Computed values

According to r²SCAN+rVV10, a-Si–Al–O–N (37.4 at.% Si, 3.7 at.% Al, 15.9 at.% O and 43 at.% N) (remark: a learned potential made the glass; this method failed its lab check; its conductivities tend to be low) has an Allen-Feldman thermal conductivity at 600 K of 1.72 W/(m K).
At the r²SCAN+rVV10 level, a-GeSbSeS (atomic ratio Ge:Sb:Se:S = 23:6:47:24) (remark: a learned potential made the glass; this method failed its lab check; its conductivities tend to be low) shows an Allen-Feldman thermal conductivity at 100 K of 0.115 W/(m K), an Allen-Feldman thermal conductivity at 150 K of 0.123 W/(m K), an Allen-Feldman thermal conductivity at 200 K of 0.127 W/(m K), an Allen-Feldman thermal conductivity at 250 K of 0.129 W/(m K), an Allen-Feldman thermal conductivity at 400 K of 0.131 W/(m K) and an Allen-Feldman thermal conductivity at 500 K of 0.132 W/(m K).